Fe4Co3Pt [P4/mmm] was studied in MACE-MPA-0 (machine-learned potential), where its bulk modulus equals 204 GPa. Within DFT-PBE, ordered In0.5Ga0.5P0.5As0.5 [I2_12_12_1, no. 24] (-1.5% uniaxial strain along [010]) (remark: doubtful: the gap is so narrow that the bands may be inverted) is found to have a mean electron effective mass of 0.02 electron masses. Within SevenNet-l3i5 (machine-learned potential), V4CN3 [P3m1] is found to have a volume of 11 Å³ per atom. When unstrained SnTe (cubic, Fm-3m) is measured, the density is 6.445 g/cm³ (298 K). Within DFT-PBEsol, rock-salt SnTe [Fm-3m, no. 225] (-2% biaxial strain in the (001) plane) is found to have a density of 6.842 g/cm³, a mean distance to the nearest neighbour of 3.082 Å, a shortest distance from Sn to its first shell of neighbours of 3.082 Å, a longest distance from Sn to its first shell of neighbours of 3.147 Å and a strain normal to the (001) plane of 0.061 %.